Task: estimate the revPBE result for Ti2SiGe (010) in No. 187 (5.2-Å-thick slab).
Answer: average DOS within approximately ±0.2 eV of the Fermi level 0.872 states/eV per atom